Compound & System & Method & Remark & Energy relative to the bulk rutile (P42/mnm) phase and free HCl and H2O at 0 K [meV per cation] \\
\hline
4-cation-layer rutile (P42/mnm) TiO2(110) slab in vacuum & 2×1 cell, with 1 × (O replaced by 2 Cl) on each face per 38 Å² cell & LDA on r²SCAN+rVV10 geometries & not checked against measurements; these methods wrongly put other TiO2 phases below rutile & 112.4 \\